Calculated properties

| Formula | Space group | System | Method | Remark | Result |
|---|---|---|---|---|---|
| Si(100)-(2×1), with one H on each dimer atom | - | etch step (*Si)2(*SiH)SiI + HI(g) → (*Si)(*SiH)SiI2 + *SiH (HI breaking the Si-Si back bond), 1.18 nm² cell | r2SCAN+rVV10 | not checked against measurements | reactant adsorption energy (negative if bound) -0.19 eV; ΔE (separated reactants → product) 1.00 eV; relative energy of the product at the best site found (separated reactants as zero) 0.12 eV |
| reaction COOH* → CO* + OH* on Al/Cu-terminated η2-CuAl(001) (axes b < c < a) | - | - | rev-vdW-DF2 | - | C–O distance in the transition state, breaking bond 1.84 Å; ν‡ (magnitude of the imaginary frequency, fixed slab) 192 cm-1; net Bader charge of the adsorbate at the transition state -1.42 e; zero-point energy correction to the forward activation energy -0.10 eV |
| otherwise adsorbate-free InP(110) surface | - | reaction Al(CH3)2* → AlCH3* + CH3* (decomposition of an adsorbed fragment; the group's CH3 moves to a surface In atom that is bonded to its site, and its Al atom bonds to a surface P atom that is two bonds from its site) at two bonded surface atoms (In-CH3 and P-Al(CH3)2), 1.47 nm² cell | r2SCAN+rVV10 | the surface rearranged as it relaxed | R(C-In) in the transition-state geometry, new bond 2.24 Å; R(Al-P) in the transition-state geometry, new bond 2.40 Å; transition-state interatomic distance of the Al–C bond broken in the reaction 2.69 Å; lower-bound estimate of the transition structure's imaginary frequency 92 cm-1 |
| ferroelectric orthorhombic HfO2 | - | Y atom occupying a Hf lattice site neighboring a Sr atom occupying a Hf lattice site (YHf–SrHf), charge 0, spin 1/2, about C1 symmetry, nucleus: O with 2 Hf at 2.06 Å, 1 Y at 2.25 Å and 1 Sr at 2.86 Å, 2.61 Å from the atom with the most spin | PBEsol on HSE06 geometries | a lower, rearranged state exists; the electron may be partly the host's own | ¹⁷O isotropic hyperfine coupling constant -9.86 MHz; anisotropic ¹⁷O hyperfine coupling constant b (A∥ = a + 2b) -13.6 MHz; ¹⁷O quadrupole coupling constant 1.12 MHz; atomic spin population (Voronoi partitioning) 0.087 electrons |
| the gas-phase protolysis RuCl4 + HI → RuCl3I + HCl | - | - | PBE0-D3(BJ) on a saddle from the learned potential OrbMol-v2 | not checked against measurements; DFT didn't confirm this saddle; a ground state's spin is unsure | electronic energy change from the separated reactants to the transition structure on the singlet potential energy surface 26.1 kJ/mol |
| Sc-W co-doped m-Hf0.5Zr0.5O2 (P21/c), 12.5 cat% Sc and 6.25 cat% W | - | stress-free, one quasi-random Hf13Zr13Sc4W2O64 cell | PBEsol | - | ⟨ε^S⟩, static relative permittivity 20.5; lowest principal static dielectric constant at constant strain 16.6; intermediate principal low-frequency dielectric constant at constant strain, ionic plus electronic 21.3; maximum principal value of the clamped static dielectric tensor (constant strain) 23.6 |
| H loss from adsorbed SiH3N(CH3)2 to give SiH2N(CH3)2* and H* on the Co/Si termination of CoSi(100) after preadsorption of 4.3 PF3/nm² | - | 1.17 nm² cell | RPBE//rev-vdW-DF2 | - | transition-state energy referenced to the vapour-phase reactant 0.34 eV; TS energy shift, covered minus clean surface, gas-referenced 1.07 eV |
| bilayer of WSiGeN4 (N-Ge-N-W-N-Si-N from the bottom) on MoSi2N4 sliding from AbBcBbA BaAcAaB to AbBcBbA CbBaBbC stacking | - | sites lettered from the bottom, anions in capitals, strained to a common lattice | HSE06-D3(BJ) on r2SCAN+rVV10 geometries | not checked against measurements | change in electrostatic potential difference across the slab (vacuum above minus vacuum below) -81.7 mV; switchable 2D polarisation (half the magnitude of the change in vertical dipole per unit area) 0.362 pC/m |
| thermal ALD of Ru on Ru(0001) from Ru(CO)5, then HCHO | - | doses: 10 Pa for 2 s then 100 Pa for 10 s, with 5 s purges | a mean-field microkinetic model on rev-vdW-DF2 (worse than guessing on published processes) | this model missed its lab check; the model has no sink for the precursor's carbon, so any that stays limits growth; no growth of Ru, with solid C favoured; that may be false, as this functional puts deposition too far uphill; not yet steady; a gap in growth may be false, as a full layer can jam in the model | net areal density of Ru atoms added per cycle at 400 °C 0.0051 atoms/nm² |
| the reaction acac* + H2O* → Hacac* + OH* on Ir(100) | - | Hacac: acetylacetone (enol), acac: acetylacetonate | optB88-vdW//rev-vdW-DF2 | not checked against measurements | ΔE_r (each adsorbed species calculated separately) -0.31 eV |
| interstitial Ta in amorphous TaN | - | relaxed from the largest voids, mean over sites | r²SCAN | this method missed its lab check; a learned potential made the glass; other atoms move most in some hops; an estimate, as the glass settled further at some sites; single hops understate the barrier to diffusion | saddle-point solution energy of the lowest-barrier hop vs. bulk Ta 2.33 eV |
| Al2MgO4 spinel | - | Be atom occupying a Mg lattice site (BeMg) | HSE06 | a charge may not be stable | ZPL position for electron capture by a center of charge +1 6.81 eV; Franck–Condon shift for electron capture at charge +1 1.74 eV; mean energy of the phonons coupled to electron capture by a center of charge +1 70 meV; S (Huang–Rhys, lower bound) for e⁻ capture at q = +1 24.8; classical electron capture barrier for charge state +1 3.68 eV; PL peak position for radiative electron capture by the +1 charge state 5.07 eV |
| Si-Si back-bond oxidation of corner Si(OH)-Si on an H-saturated Si10 cluster mimicking a (111) silicon face, by H2O2 and HCl in water | - | 3 further explicit waters, etchant at 1 mol/L, its parts already together, an alternative to the lowest path found, one-step oxidation | ωB97M-V/SMD//B3LYP-D4 | this method missed its lab check; probably too high, as this functional overestimates saddles with a long O-O bond | ΔG‡ at 25 °C (maximum rise in G from the reactants or any prior minimum) 136.5 kJ/mol |
| Ge interstitial defect in hydrogenated a-C with 36 at.% H | - | charge +1, Fermi level at mid-gap, mean over cells' lowest sites | HSE06 on r2SCAN geometries | not checked against measurements; the glass is a bond-switching model; charge or spin leaves the guest in some cells; the glass settled further in some cells | solution energy referenced to the isolated Ge atom -0.02 eV |
| unsupported 6-cation-layer ZrO2 (001) slab cleaved from the monoclinic P21/c phase | - | 2×1 cell, bare, doped with 1 Ca for Zr and 1 O vacancy per 54 Å² cell, dopants in the middle layers | PBEsol on r2SCAN+rVV10 geometries | not checked against measurements; the doped film is only metastable | E_sol per Ca (rocksalt CaO → monoclinic ZrO2) 0.985 eV per Ca; abs. change in face-to-face E_vac offset (doped vs. undoped) 0.41 eV |
| pristine hexagonal La2O3(0001) | - | surface O atom (bonded to 4 La; 0.8 Å below the adsorbate-free surface's top heavy atom) beside intact adsorbed acetic acid, coverage 0.83 per nm² | HSE06 ΔSCF on r2SCAN+rVV10 geometries | its lab check passed, but had no case like this; at best metastable, as a reacted form is lower; a little less sure, as it converged slowly | O 1s core-level binding energy (CLBE, from the surface's pre-adsorption vacuum level, aligned to one measured peak) 533.01 eV |
| bare WC(0001), ending in W | - | ordered monolayer of the amine C12H27N (R-NH2 → RNH2*, R = dodecyl) | rev-vdW-DF2 | this kind of calculation missed its lab check | energetically most favorable coverage on a per-molecule basis (out of 3.9, 4.55 and 5.47) 3.90 molecules/nm² |
| cubic ZnS | F-43m | S-site Cl at a perfect (undissociated) screw dislocation, Burgers vector 1/2⟨110⟩, line along ⟨110⟩, core structure: shuffle set, in the middle of a six-membered ring, one defect per 15.2 Å of line | r²SCAN | - | shortest interatomic distance to Cl at the core in charge state +1 2.42 Å; net atomic charge of Cl at the dislocation core from Löwdin population analysis, charge state +1 -0.62 e; separation between the most favourable binding site and the centre of the dislocation core in charge state +1 3.3 Å; percentage excess in Voronoi volume, in the pristine core, at its preferred site in charge state +1 -2.6 % |
| bare tetragonal SrTiO3(001), SrO-ended | - | ordered monolayer of the carboxylic acid C11H5F17O2 (R-COOH → RCOO* + H*, R = 1H,1H,2H,2H-perfluorodecyl, H* on a surface anion), 1.65 molecules per nm², 1 per cell | r2SCAN+rVV10 on rev-vdW-DF2 geometries | not checked against measurements | reaction energy per molecule relative to the uncoated surface and gas-phase molecules (negative = favorable) -3.53 eV |
| InAs(110) surface without adsorbates | - | reaction H2O → OH* + H* (dissociative adsorption), 1.57 nm² cell | RPBE//r2SCAN+rVV10 | not checked against measurements | adsorption energy before reaction (negative if bound) -0.40 eV; reaction energy ΔE, separated reactants → product 0.66 eV; energy change from the separated reactants to the product, at the best site located 0.27 eV |
| vitreous HfAl2O5 | - | one Ne atom, at one cell's bottleneck, in a ring of 3 Al, 1 Hf and 4 O atoms, centred 2.01 Å from the nearest atom of the undisturbed glass, closest contact Ne to O 2.18 Å | PBE0-D3(BJ) on r2SCAN+rVV10 geometries | not checked against measurements; a learned potential made the glass; bonds of the glass change | activation energy of permeability (peak of the lowest-barrier path across the glass, gas-phase reference) 2.53 eV; energy barrier for diffusion along the easiest path through the glass (highest point minus lowest-energy site) 2.20 eV |
| ordered Hf0.5Zr0.5O2 | Pc | O vacancy defect neighboring an O vacancy defect (VO–VO), on the O site with 2 Hf + 1 Zr neighbours at a mean 2.11 Å and the O site with 2 Hf + 2 Zr neighbours at a mean 2.19 Å, net spin 0 μB at charge +2 and 1 μB at charge +1 | HSE06 + one-dimensional multiphonon theory | from an extrapolated curve; near or past the s-wave limit, so it only shows fast capture; such values missed their lab check badly, and real capture can be far faster | direct nonradiative multiphonon electron capture cross section at T = 300 K, initial charge state +2 1.9e-14 cm²; direct nonradiative multiphonon electron capture cross section at T = 150 K, initial charge state +2 1.9e-14 cm²; direct nonradiative multiphonon electron capture cross section at T = 450 K, initial charge state +2 2e-14 cm²; electron capture coefficient C_n at 300 K by direct multiphonon capture, initial charge state +2 1.6e-07 cm³/s; thermal activation energy of σ_n near 300 K, electron capture at q = +2 0.00 eV |
| adsorbate-free Mo (110) facet | - | Ti atom (bonded to 4 O, and to 2 Mo of the surface) of intact adsorbed Ti(OMe)4, coverage 0.89 per nm² | PBEsol ΔSCF on r2SCAN+rVV10 geometries | not checked against measurements; less sure for a transition metal in a compound | core-level Ti 2p3/2 binding-energy shift (relative to Ti bonded to 4 O in gaseous Ti(OMe)4, after adding the adsorbate-free surface's work function) -3.01 eV |
| one Sc atom on free-standing monolayer 1T-PtS2 with one S vacancy in the upper face | - | - | r2SCAN+rVV10 | not checked against measurements; from below, a trap on the path costs more to leave | crossing barrier from the upper face to the lower face, with the landed adatom as initial state 1.66 eV; ΔE‡ for upward passage through the sheet, relative to the landing site on the lower face 1.14 eV |